First-principles data

* As₄GeMg₂Si (I4̄): PBEsol longitudinal speed of sound in a polycrystal 4.926 km/s, transverse speed of sound in a polycrystal 2.584 km/s, elastic Debye temperature 298.2 K
* Al₇AsInN₅P₂ (Pm): MACE-MPA-0 (machine-learned potential) longitudinal speed of sound in a polycrystal 7.266 km/s, transverse speed of sound in a polycrystal 3.696 km/s, elastic Debye temperature 503.3 K
* Cu₄NbRu (F4̄3m): SevenNet-0 (machine-learned potential) longitudinal speed of sound in a polycrystal 4.535 km/s, transverse speed of sound in a polycrystal 1.660 km/s, elastic Debye temperature 238.8 K
* BrCl₃I₂Rb₂ (R3m): PBEsol longitudinal speed of sound in a polycrystal 2.111 km/s, transverse speed of sound in a polycrystal 1.070 km/s, elastic Debye temperature 110.7 K
* BaSrAg4Ge2Si2 (Amm2): PBEsol longitudinal speed of sound in a polycrystal 4.359 km/s, transverse speed of sound in a polycrystal 2.439 km/s, elastic Debye temperature 293.7 K
* CoGeSi (F4̄3m): MACE-MPA-0 (machine-learned potential) longitudinal speed of sound in a polycrystal 5.954 km/s, transverse speed of sound in a polycrystal 2.782 km/s, elastic Debye temperature 386.7 K
* Zn2Cd2SSe2Te (Cm): PBEsol longitudinal speed of sound in a polycrystal 3.903 km/s, transverse speed of sound in a polycrystal 1.939 km/s, elastic Debye temperature 220.3 K
* Cd₂Mg₂STe₃ (Pm): PBEsol longitudinal speed of sound in a polycrystal 2.770 km/s, transverse speed of sound in a polycrystal 1.432 km/s, elastic Debye temperature 148.8 K
* RuPdP (F-43m): PET-OMAD-S (machine-learned potential) longitudinal speed of sound in a polycrystal 5.893 km/s, transverse speed of sound in a polycrystal 2.870 km/s, elastic Debye temperature 397.6 K
* Mo₃Nb₂Ta (Cmmm): PBEsol longitudinal speed of sound in a polycrystal 5.566 km/s, transverse speed of sound in a polycrystal 2.708 km/s, elastic Debye temperature 357.3 K
* Ba₃GeO (Pm3̄m): MACE-MPA-0 (machine-learned potential) longitudinal speed of sound in a polycrystal 3.649 km/s, transverse speed of sound in a polycrystal 2.039 km/s, elastic Debye temperature 214.1 K
* half-Heusler PbPtZr: PET-OMAD-S (machine-learned potential) longitudinal speed of sound in a polycrystal 4.057 km/s, transverse speed of sound in a polycrystal 2.114 km/s, elastic Debye temperature 251.2 K
* HgMg₂Se₃TeZn (Pmm2): LDA longitudinal speed of sound in a polycrystal 3.763 km/s, transverse speed of sound in a polycrystal 1.784 km/s, elastic Debye temperature 200.6 K
* MgRuTe (F4̄3m): PET-MAD-S 1.6 (machine-learned potential) longitudinal speed of sound in a polycrystal 4.415 km/s, transverse speed of sound in a polycrystal 2.128 km/s, elastic Debye temperature 262.8 K
* FeO₆OsSr (P312): PBEsol (remark: doubtful) longitudinal speed of sound in a polycrystal 5.208 km/s, transverse speed of sound in a polycrystal 2.681 km/s, elastic Debye temperature 381.1 K
* Al₄NbZr (F4̄3m): MACE-MPA-0 (machine-learned potential) longitudinal speed of sound in a polycrystal 7.480 km/s, transverse speed of sound in a polycrystal 4.257 km/s, elastic Debye temperature 548.8 K